Crystal & Symmetry & Functional & Result \\
\hline
ZnNi2ZrO5 & Pmma & r2SCAN+U & volume 11.1 Å³/atom \\
AlNb$_{3}$O$_{6}$ & P$\bar{1}$ & r2SCAN meta-GGA & density 6.09 g/cm³; cohesive energy 6.59 eV/atom \\
AuMnPTi & Pm & r2SCAN+rVV10 & largest atomic moment 4.14 μB; magnetisation 0.46 T; size of the spin polarisation at Fermi level 14 %; lead of parallel spins over the best other order -14 meV per magnetic atom \\
Hf2MoO7 & R3m & r2SCAN+rVV10 & magnetic moment 0.00 μB/atom \\